Calculated properties

With PET-MAD-S 1.6 (machine-learned potential), we obtain for Al$_9$RuMo$_2$ [P312, no. 149] (remark: without LO-TO splitting) a highest phonon wavenumber at q = 0 (without LO–TO splitting) of 381 cm^-1.
With HISS+SOC, we obtain for Au2ZnCl4 [I-42m] a theoretical direct band gap of 2.632 eV and an orientationally averaged effective hole mass (harmonic average) of 1.271 mₑ.